DFT results

first intermediate in the aqueous cleavage of the Ti-N bond of TiF3-NHTi(OH)3 (a cluster model of the oxidised surface of a nitride of Ti) by HO2⁻ (keeping its O-O bond), 3 further explicit waters, etchant at 1 mol/L, a path on which the metal first binds the new group; at this point: with the bond whole and a new group other than water on the metal / ωB97M-V/SMD//B3LYP-D4 / Wiberg bond index of the Ti–N bond to the leaving group: 0.50 / IAO partial charge of the central Ti: 1.60 e / IAO partial charge of the leaving nitrogen atom: -0.96 e
second transition state in the aqueous cleavage of the Ti-N bond of Ti(OH)3-NHTi(OH)3 (a cluster model of the oxidised surface of a nitride of Ti) by oxalic acid, 3 further explicit waters, etchant at 1 mol/L, a path on which the metal first binds the new group; at this point: Ti-O forms / ωB97M-V/SMD//B3LYP-D4 / Wiberg bond index of the Ti–N bond to the leaving group: 0.59